First-principles data

According to r2SCAN ΔSCF on r2SCAN+rVV10 geometries, a C atom (bonded to 3 H and Ga; C-Ga 2.00 Å) of intact adsorbed GaMe3 on bare Ir(111) slab (adsorption density 0.98 nm⁻²) (remark: not checked against measurements; at best metastable, as a reacted form is lower) has a shift in carbon 1s binding energy from that of carbon bonded to 3 H and Ga in trimethylgallium vapour, on adding the work function of the surface without the adsorbate of -0.86 eV, an initial-state part of the C 1s shift (relative to C bonded to 3 H and Ga in gaseous GaMe3, after adding the adsorbate-free surface's work function) of 2.03 eV and a final-state (screening) part of the C 1s shift (relative to C bonded to 3 H and Ga in gaseous GaMe3, after adding the adsorbate-free surface's work function) of -2.89 eV.
According to ωB97X-D3(BJ), gaseous IF4 (name: iodine tetrafluoride) has an I(center)–F(ligand) distance of 1.918 angstrom, a θ_min(F–I–F) of 89 ° and a largest ∠F–I–F of 162 °.
According to ωB97M(2)//PBE0-D3(BJ), the gas-phase reaction AlCl2(OSiH3) → AlCl2 + OSiH3 (remark: not checked against measurements) has a BDE_298 of 552.6 kJ/mol.
According to DFT-r2SCAN, a periodically ordered alloy containing 1 Sc_Ga per 8 Ga lattice sites in GaAs (F-43m, #216) (neutral Ga7ScAs8 supercell, space group F-43m, uniaxial tension along [111], all other stress components relaxed) has a σ_true (tension, ε = 1%) of 1.08 GPa, a σ_true (tension, ε = 2.5%) of 2.67 GPa, a σ_true (tension, ε = 5%) of 5.18 GPa, a σ_true (tension, ε = 7.5%) of 7.43 GPa, a σ_true (tension, ε = 10%) of 9.26 GPa and a σ_true (tension, ε = 12.5%) of 10.5 GPa.
According to r2SCAN+rVV10, a slab model of the orthorhombic Pca21 Hf0.5Zr0.5O2 (111) surface (free-standing, 8 cation layers) (polarization along the c axis, alternating Hf/Zr layers, coverage of 4 H2O per 45 Å² on each surface) (remark: not checked against measurements; some molecules are loosely bound and turn easily; sensitive to the arrangement of H; the k-mesh can miss a band edge) has an ionization energy (IE) of the surface toward which the polarization points of 3.29 eV, an ionization potential (IP) of the negative polar face of 7.63 eV, an electron affinity of the positive polar surface of 1.10 eV, a P− surface electron affinity of 5.43 eV and a calculated bandgap energy (counting any surface states) of 2.20 eV.
According to DFT-r2SCAN, an In atom (bonded to 6 O; 3.76 Å from the defect) at interstitial H (charge +1; as a hydroxyl; nearest metals In at 2.4 Å, Zn at 2.5 Å, In at 2.6 Å, Zn at 2.9 Å and In at 3.2 Å) in a-InZnO (In:Zn = 5:1) (remark: such values missed their lab check, which had only other elements; a learned potential made the glass) has a ¹¹⁵In quadrupole coupling C_Q (eQV_zz/h) of -213 MHz and a quadrupole asymmetry parameter η of 0.72.
According to r2SCAN+rVV10 on rescaled r2SCAN geometries, S bound to the Al vacancy in AlIr (Pm-3m, #221) (remark: not checked against measurements; the real crystal is probably full of vacancies, unlike this ideal one; the small cell strains the interstitial, raising its energy) has a log10 of the vacancy-to-host-atom ratio at which half of the sulfur is trapped at 100 °C of -47.7, a log10 of the vacancy-to-host-atom ratio at which half of the sulfur is trapped at 400 °C of -26.9 and a log10 of the vacancy-to-host-atom ratio at which half of the sulfur is trapped at 800 °C of -17.3.
According to optB88-vdW//r2SCAN+rVV10, the reaction [C5H7O2]* + WCl5 → Cl* + [C5H7O2]WCl4 at a full inhibitor layer of acetylacetone (enol) (bound by Hacac + NH2* → C5H7O2* + NH3; 3.4 per nm²), less one molecule per cell, on a-Si3N4 with 4.3 NH2/nm² and 4.3 NH/nm² (lateral cell area: 1.16 nm²) (remark: not checked against measurements; its edge-sharing tetrahedra may be unusually reactive; one patch of a glass that a learned potential made; the slab has a lower form) has an energy of the transition state with respect to the separated reactants of 1.59 eV, an activation barrier from the adsorbed state of 3.47 eV, an energy of the adsorbed products relative to the separated reactants of -0.44 eV and a reaction energy including product desorption, relative to the separated reactants of -0.85 eV.